DFT results

## cubic Ca₃PCl₃
r2SCAN+rVV10 results
electron effective mass: 0.54 m0

## Ba₂ZnTeO₆ [Fm3̄m]
an optimally tuned hybrid (PBE-based) results
tuned short-range Fock exchange fraction α: 24.4 %
⟨r²⟩ − ⟨r⟩² of the Wannier function used for tuning: 1.32 Å²

## PrMg2PdZn2 [Amm2]
a learned potential, Reuss's bound at 300 K, on a structure that the potential relaxed and DFT didn't results
MLIP-predicted bulk modulus (Reuss average) at room temperature: 64.2 GPa

## alpha-WO₃ [P4/ncc]
r2SCAN results
calculated direct gap E_g^dir: 1.53 eV
observed: WO3 (P21/c): smallest direct gap = 3.5 eV (direct optical gap, photoelectrochemical)

## ZnSb₂ [C222₁]
r2SCAN+rVV10 results
Sb EFG V_zz: -31.95 10²¹ V/m²
Sb quadrupolar asymmetry parameter η_Q: 0.57
highest ¹²¹Sb NQR frequency: 119.1 MHz

## LiGaSiTe₄ [I4̄]
r2SCAN+rVV10 results
ρ_calc: 4.81 g/cm3
energy relative to competing phases: 2 meV atom⁻¹
atomization energy per atom: 3.23 eV atom⁻¹

## BaGa6 [Cmmm]
r2SCAN, from the optical spectrum results
plasma frequency of the conduction electrons: 6.82 eV

## Zr₂MoAu [P4/mmm]
anisotropic Eliashberg theory in PBEsol results
superconducting transition temperature from anisotropic Eliashberg theory: 1.8 K

## Cs₂LiVO₄ [Cmc2₁]
G0W0@r2SCAN, before the exciton results
calculated G0W0 band gap without excitonic effects: 6.76 eV

## SrB₆O₁₀ [Cc]
r2SCAN+rVV10 results
calculated direct gap E_g^dir: 5.26 eV

## CsAgF₆ [R3̄]
r2SCAN results
calculated electronic band gap: 2.05 eV

## K₃AgBr₄ [Pm3̄m]
optB86b-vdW results
cell volume per atom: 31.8 Å3/atom